Calculated properties

wurtzite gallium nitride, manganese–silicon defect pair (Mn$_\text{Ga}$–Si$_\text{Ga}$), charge +1, Cs symmetry, local vibrational mode: the 2nd highest of 8; DFT-r2SCAN (remark: may lie within the host's longitudinal optical band); Δω$_{harm}$ (²⁸Si→³⁰Si at defect Si): -6.4 cm-1